crystal; symmetry; method; colour CIELAB (L*); colour CIELAB (a*); colour CIELAB (b*); colour CIELAB (C*)
MnCo₂; Cmcm, orthorhombic; r2SCAN; 78; 0.00; 2; 2
Mg₃Pd₁₂Zn; P4/mmm, tetragonal; r2SCAN; 81; 1; -2; 2
Sc₂CBi; R-3m, rhombohedral; r2SCAN; 76; -1; 1; 1
Hf5Cu3; P4/mmm; r2SCAN; 77; -4; -2; 5
NbRuAu; Cmcm, orthorhombic; r2SCAN; 82; 1; 1; 1
Nb₄Ir₅Ga; Pmmm, orthorhombic; r2SCAN; 80; -1; -2; 3
Ca₂AgAl₆; C2/m, monoclinic; r2SCAN; 85; 0.00; 0.00; 0.00
ScMg₂; Cmcm, orthorhombic; r2SCAN; 81; -1; 1; 1
Ti₂CuSb₃; P-4m2, tetragonal; r2SCAN; 75; 0.00; -4; 4
anti-NiAs-type niobium nitride; -; r2SCAN; 73; 2; -4; 4
La₂SiN₃; Cmce, orthorhombic; r2SCAN; 41; 0.00; -15; 15
In₄As₃S; I-42m, tetragonal; r2SCAN+rVV10; 60; -4; -10; 11
MgZn2Al2; I4/mmm; r2SCAN; 87; 2; -6; 6
Rh5Zn2SnB2; P4/mbm; r2SCAN; 76; 0.00; 3; 3
Pt₉CuGa₂; P4/mmm, tetragonal; r2SCAN; 84; -3; 2; 4
Sc2ZrZnN; P4/mmm; r2SCAN; 77; -2; -3; 4
Ni₂In₃; P-3m1, trigonal; r2SCAN; 76; 2; 3; 4
V₂MoRu; Fm-3m, cubic; r2SCAN; 83; -1; 0.00; 1
MgAg₂Zn₁₀; Fmmm, orthorhombic; r2SCAN; 91; 0.00; 0.00; 0.00
Ni₂PdSe₆; C2/m, monoclinic; r2SCAN+rVV10; 85; -3; 2; 3
Sr₃In₃Sn₂; Cmcm, orthorhombic; r2SCAN; 81; -2; -1; 2
HfCuGe2; P4/nmm; r2SCAN; 79; -3; 6; 7
TiMnCoGa; Pmmm, orthorhombic; r2SCAN; 78; 0.00; 0.00; 0.00
Ti₈C₅; R-3m, rhombohedral; r2SCAN; 71; 0.00; 1; 1
VFe₂Zn; P4/mmm, tetragonal; r2SCAN; 82; 0.00; 4; 4
Sc₄Pd₂In₅; P2/m, monoclinic; r2SCAN; 78; 1; 7; 7
ZrNiGe; Pnma; r2SCAN; 75; 1; 1; 2
ScZrMo₂C₃; Cm, monoclinic; r2SCAN; 76; -1; 4; 4
Y₂Zn₂Se; R-3m, rhombohedral; r2SCAN; 69; 10; 8; 13
ScZrCu; I4mm; r2SCAN; 81; -2; 2; 3
CoRu3; P-6m2; r2SCAN; 88; 0.00; 1; 1
La₃CuAl₃Sn₂; P-62m, hexagonal; r2SCAN; 80; -1; 3; 3